Computed values

Crystal & Space group & Case & Functional & Result \\
\hline
Bi2InNi3YZr2 & Imm2 & temperature: 300 & Boltzmann equation in PET-MAD, on a structure that the potential relaxed and DFT didn't & mean lattice thermal conductivity κ_L at room temperature (BTE, machine learning potential) 5.33 W m-1 K-1; phonon thermal conductivity in the direction of highest conductivity at room temperature from Boltzmann transport calculations with an ML potential 5.95 W m-1 K-1; LTC in the most thermally resistive direction at room temperature from the phonon Boltzmann equation with MLIP force constants 4.45 W m-1 K-1; lattice thermal conductivity anisotropy ratio κ_max/κ_min at room temperature (BTE, machine-learned potential) 1.34; Tr(κ_L)/3 of the isotope-pure crystal at room temperature from the phonon Boltzmann equation with an ML interatomic potential 5.37 W m-1 K-1; phonon ⟨Γ/ω⟩ at room temperature (MLIP, BTE) 1.00 % \\
Co7Cu13Mg3O26Pt3 & R3 & temperature: 300, grain: 50 & Boltzmann equation in PET-MAD, on a structure that the potential relaxed and DFT didn't & mean lattice thermal conductivity κ_L at room temperature (BTE, machine learning potential) 22.46 W m-1 K-1; phonon thermal conductivity in the direction of highest conductivity at room temperature from Boltzmann transport calculations with an ML potential 27.52 W m-1 K-1; LTC in the most thermally resistive direction at room temperature from the phonon Boltzmann equation with MLIP force constants 19.93 W m-1 K-1; lattice thermal conductivity anisotropy ratio κ_max/κ_min at room temperature (BTE, machine-learned potential) 1.38; Tr(κ_L)/3 of the isotope-pure crystal at room temperature from the phonon Boltzmann equation with an ML interatomic potential 22.93 W m-1 K-1; phonon ⟨Γ/ω⟩ at room temperature (MLIP, BTE) 0.83 % \\
CaO6Os2 & P-31m & temperature: 300, grain: 50 & Boltzmann equation in PET-MAD, on a structure that the potential relaxed and DFT didn't & mean lattice thermal conductivity κ_L at room temperature (BTE, machine learning potential) 6.70 W m-1 K-1; phonon thermal conductivity in the direction of highest conductivity at room temperature from Boltzmann transport calculations with an ML potential 8.55 W m-1 K-1; LTC in the most thermally resistive direction at room temperature from the phonon Boltzmann equation with MLIP force constants 3.00 W m-1 K-1; lattice thermal conductivity anisotropy ratio κ_max/κ_min at room temperature (BTE, machine-learned potential) 2.85; Tr(κ_L)/3 of the isotope-pure crystal at room temperature from the phonon Boltzmann equation with an ML interatomic potential 6.75 W m-1 K-1; phonon ⟨Γ/ω⟩ at room temperature (MLIP, BTE) 1.75 % \\
GeHfLaNbO16Zr4 & P21 & temperature: 300 & Boltzmann equation in PET-MAD, on a structure that the potential relaxed and DFT didn't & mean lattice thermal conductivity κ_L at room temperature (BTE, machine learning potential) 1.56 W m-1 K-1; phonon thermal conductivity in the direction of highest conductivity at room temperature from Boltzmann transport calculations with an ML potential 1.80 W m-1 K-1; LTC in the most thermally resistive direction at room temperature from the phonon Boltzmann equation with MLIP force constants 1.38 W m-1 K-1; lattice thermal conductivity anisotropy ratio κ_max/κ_min at room temperature (BTE, machine-learned potential) 1.31; Tr(κ_L)/3 of the isotope-pure crystal at room temperature from the phonon Boltzmann equation with an ML interatomic potential 1.56 W m-1 K-1; phonon ⟨Γ/ω⟩ at room temperature (MLIP, BTE) 3.14 % \\
NaO6TeV & Cc & temperature: 300 & Boltzmann equation in PET-MAD, on a structure that the potential relaxed and DFT didn't & mean lattice thermal conductivity κ_L at room temperature (BTE, machine learning potential) 2.02 W m-1 K-1; Tr(κ_L)/3 of the isotope-pure crystal at room temperature from the phonon Boltzmann equation with an ML interatomic potential 2.02 W m-1 K-1; phonon ⟨Γ/ω⟩ at room temperature (MLIP, BTE) 2.86 %; wave-like tunneling fraction of κ_L at room temperature from the Boltzmann transport equation with a machine learning potential 32.79 %; τ_4ph⁻¹/τ_tot⁻¹ for heat-carrying phonons at room temperature (machine-learned potential, Boltzmann equation) 12.4 %; Λ at κ_cum/κ_L = 0.5 (MLP-based phonon BTE, 300 K) 11.0 nm \\
Cu2Mo9Se11Tl2 & C2/c & temperature: 300 & Boltzmann equation in PET-MAD, on a structure that the potential relaxed and DFT didn't & mean lattice thermal conductivity κ_L at room temperature (BTE, machine learning potential) 0.81 W m-1 K-1; phonon thermal conductivity in the direction of highest conductivity at room temperature from Boltzmann transport calculations with an ML potential 0.97 W m-1 K-1; LTC in the most thermally resistive direction at room temperature from the phonon Boltzmann equation with MLIP force constants 0.69 W m-1 K-1; lattice thermal conductivity anisotropy ratio κ_max/κ_min at room temperature (BTE, machine-learned potential) 1.42; Tr(κ_L)/3 of the isotope-pure crystal at room temperature from the phonon Boltzmann equation with an ML interatomic potential 0.82 W m-1 K-1; phonon ⟨Γ/ω⟩ at room temperature (MLIP, BTE) 2.03 % \\
Cu2O2Pb & C2/c & temperature: 300 & Boltzmann equation in PET-MAD, on a structure that the potential relaxed and DFT didn't & mean lattice thermal conductivity κ_L at room temperature (BTE, machine learning potential) 3.04 W m-1 K-1; phonon thermal conductivity in the direction of highest conductivity at room temperature from Boltzmann transport calculations with an ML potential 3.70 W m-1 K-1; LTC in the most thermally resistive direction at room temperature from the phonon Boltzmann equation with MLIP force constants 2.54 W m-1 K-1; lattice thermal conductivity anisotropy ratio κ_max/κ_min at room temperature (BTE, machine-learned potential) 1.45; Tr(κ_L)/3 of the isotope-pure crystal at room temperature from the phonon Boltzmann equation with an ML interatomic potential 3.06 W m-1 K-1; phonon ⟨Γ/ω⟩ at room temperature (MLIP, BTE) 2.01 % \\
HgCdZn2S4 & R3m & temperature: 300 & Boltzmann equation in PET-MAD, on a structure that the potential relaxed and DFT didn't & mean lattice thermal conductivity κ_L at room temperature (BTE, machine learning potential) 1.45 W m-1 K-1; Tr(κ_L)/3 of the isotope-pure crystal at room temperature from the phonon Boltzmann equation with an ML interatomic potential 1.48 W m-1 K-1; phonon ⟨Γ/ω⟩ at room temperature (MLIP, BTE) 5.60 %; wave-like tunneling fraction of κ_L at room temperature from the Boltzmann transport equation with a machine learning potential 8.83 %; τ_4ph⁻¹/τ_tot⁻¹ for heat-carrying phonons at room temperature (machine-learned potential, Boltzmann equation) 19.6 %; Λ at κ_cum/κ_L = 0.5 (MLP-based phonon BTE, 300 K) 8.6 nm \\